First-principles data

Q: What does PET-MAD-S 1.6 (machine-learned potential) give for HfSnGe2O8 [Cmmm]?
A: The lowest optical phonon at the zone centre (negative if imaginary) is 96.43 cm⁻¹, the mean lattice thermal conductivity at 300 K is 20.28 W/(m K) and the mean lattice thermal conductivity at 300 K with a single isotope of each element is 20.76 W/(m K).